First-principles data

According to DFT (r2SCAN), orthorhombic Bi1 O3 Sb1 in #33 (uniaxially strained by +1.5% along [100]) has a cell volume per atom of 17.8 Å3/atom.